formula; space group; functional; result
Li4TeO5; P-1; r2SCAN meta-GGA; "density 4.30 g/cm³; energy above competing phases -47 meV/atom; cohesive energy 4.19 eV/atom"
hexagonal hafnium monoxide (HfO); P-62m; r2SCAN meta-GGA; formation energy -2.79 eV/atom
zircon-type ZrSiO4(100) grown on rhombohedral CuInO2(01-12); -; r2SCAN+rVV10; "work of separation 1.39 J/m²; shortest distance across 2.16 Å; interface dipole 0.973 eV"
tetragonal CaGeN2(110) surface; I-42d; r2SCAN meta-GGA; "semilocal ionisation energy 4.52 eV; semilocal electron affinity 1.20 eV"